Computed values

Compound, Symmetry, Case, Functional, Remark, Result, measured
Mg₂ZnSTe₂, P3m1, -, HSE06@PBE, -, calculated lowest direct band-gap energy E_dir 1.291 eV, -
GeSb₂Te₄, -, 2D form, PBE+D2, doubtful, ionization potential 5.07 eV, -
ZrGeSi₂O₈, P3, at a pressure of 8 GPa, DFT (r2SCAN), -, a-axis length 4.854 Å; lattice parameter c 9.202 Å; mass density 3.078 g/cc; average nearest-neighbor distance 1.636 Å; minimum first-shell distance around Zr 1.930 Å; largest Zr–ligand distance in the first coordination shell 1.938 Å, -
LaScSi₂O₇, C2, +2.4% equibiaxial strain in (010), hybrid DFT (HSE06), -, calculated lowest direct band-gap energy E_dir 6.673 eV, -
Ge8SSe3Te4, Pm, +1.6% uniaxial strain along [010], DFT (LDA), -, hole effective mass (harmonic mean over directions) 0.324 m_e, -
TiRu₂IrO₈, Cmm2, -, DFT (LDA), -, mean density of states in a window of roughly ±0.4 eV centred on E_F 0.548 states/eV per atom, -
CdFe2O4, I41/amd, +4.5% shear strain between [110] and [001], DFT-PBEsol, -, largest on-site spin moment 3.655 Bohr magnetons; total energy per atom referenced to zero strain 4.194 meV atom⁻¹; shear stress component 2.600 GPa, -
MnFePd₃Ni₃, P4̄m2, under uniaxial strain of +0.5% in the [110] direction, SevenNet-0 (machine-learned potential), -, total energy per atom referenced to zero strain 0.137 meV atom⁻¹; tension-positive uniaxial stress 0.676 GPa, -
Co, Fm-3m, -, DFT-PBEsol, -, a-axis length 3.464 Å; mass density 9.416 g/cc; average nearest-neighbor distance 2.450 Å, "a = 3.544 Å (γ (β), face-centered cubic), density 8.8 g/cm³ (fcc, 298 K)"
Sc₃InAl₂N₆, P3m1, -, DFT-PBEsol, -, lowest optical-branch frequency at the BZ center (negative for an imaginary mode) 92.50 cm^-1; mean high-frequency relative permittivity 9.098, -
ordered NiGe₀.₂₅Si₀.₇₅, Pm, -, DFT-PBE, -, enthalpy of formation -0.44 eV atom⁻¹, -
GdAgS₂, R3m, -1.2% equibiaxial strain in (0001), DFT-PBE, -, a-axis length 4.369 Å; lattice parameter c 19.46 Å; mass density 5.098 g/cc; average nearest-neighbor distance 2.569 Å; minimum first-shell distance around Ag 2.531 Å; largest Ag–ligand distance in the first coordination shell 2.857 Å, -
TiTa₂NbC₄, P2/m, under uniaxial strain of +1.6% in the [010] direction, DFT (LDA), -, mean density of states in a window of roughly ±0.2 eV centred on E_F 0.338 states/eV per atom, -
ordered CdSe₀.₂Te₀.₈, Imm2, -, DFT (r2SCAN), -, hole effective mass (harmonic mean over directions) 0.222 m_e, -
SnGeSi₅C₅, Cm, -1% equibiaxial strain in (001), DFT-PBEsol, -, cell volume per atom 16.5 A^3/atom, -
AgPF₄, Cmmm, -, DFT-PBEsol, -, enthalpy of formation -1.45 eV atom⁻¹, -
LiFeSb, P4/nmm, -, SCAN, -, mean density of states in a window of roughly ±0.2 eV centred on E_F 0.478 states/eV per atom; degree of spin polarisation around E_F -30.08 %; largest on-site spin moment 2.856 Bohr magnetons, -
SrCa₂F₆, P3̄m1, "under biaxial strain of -3.6% in the (0001) plane, other dimensions fixed", DFT-PBEsol, -, static dielectric constant 6.7, -
GeSi₅, C2/m, under uniaxial strain of -1.5% in the [010] direction, r2SCAN0, -, calculated lowest direct band-gap energy E_dir 1.816 eV, -
ordered In₀.₇₅Ga₀.₂₅N, Pm, "under biaxial strain of +2% in the (010) plane, other dimensions fixed", DFT-PBEsol, -, average nearest-neighbor distance 2.088 Å; minimum first-shell distance around N 1.964 Å; largest N–ligand distance in the first coordination shell 2.219 Å, -
SnPt₂Se₆, P3̄m1, under uniaxial strain of +1% in the [0001] direction, PBE+D3(BJ), -, avg. transverse strain ε_T -0.155 %, -
Sr2TiSnO6, I4/m, "+3% uniaxial strain along [001], other dimensions held", hybrid DFT (HSE06), -, calculated band gap 4.10 eV, -
Ba₂FeNbO₆, P4/mmm, -, HSEsol, not the ground state, net magnetic moment μ 0.49 μ_B/atom, -
ReMoSTe₃, P3m1, -, DFT (r2SCAN), -, mean density of states in a window of roughly ±0.2 eV centred on E_F 0.663 states/eV per atom, -
MgZn₅O₆, Cm, -1.6% equibiaxial strain in (001), DFT-PBE, -, hole effective mass (harmonic mean over directions) 0.590 m_e; total energy per atom referenced to zero strain 3.543 meV atom⁻¹; average in-plane stress (tensile positive) -2.775 GPa, -
ZnSnGe₂O₇, C2, -, DFT (LDA), -, hole effective mass (harmonic mean over directions) 2.399 m_e, -
PbSi2C3, Imm2, +2.4% uniaxial strain along [010], WC, doubtful, hole effective mass (harmonic mean over directions) 0.889 m_e, -
wurtzite Si₀.₅Ge₀.₅, P6₃mc, -, DFT (LDA), -, B_0 86 GPa, -
Co₂ZrSi₂, I4/mmm, -1.5% equibiaxial strain in (001), DFT (r2SCAN), -, density of states at the Fermi energy 0.396 states/eV per atom, -
LaOBiS2, P4/nmm, "+1.5% uniaxial strain along [110], other dimensions held", PET-MAD-S 1.6+D3(BJ) (machine-learned potential), without LO-TO splitting, highest optical phonon frequency at Γ 492 cm^-1, -
ordered Mg₀.₂₅Zn₀.₇₅O, Cm, "Cm configuration, 46% heteroatomic pairs", SevenNet-0 (machine-learned potential), -, configurational energy relative to the ordered Cm structure containing 42% unlike pairs 1.559 meV atom⁻¹, -
Ga₃P₂Sb, P3m1, -, DFT-PBEsol, -, Debye temperature from elastic constants 342.0 K, -